DFT results

Hf₅BN₄ (#87) (under 1.5 GPa) was studied in DFT-PBEsol, where its volume equals 12 Å³ per atom.
Within DFT-PBEsol, Mg2CdHgS2Se2 (Pmm2) (-1.5% biaxial strain in the (010) plane) is found to have an energy relative to the unstrained cell of 2.818 meV/atom and a mean in-plane stress, positive in tension of -1.172 GPa.